Ba2TiSnO6 [Amm2], +2.4% uniaxial strain along [100] by optB88-vdW → theoretical band-gap energy 1.5 eV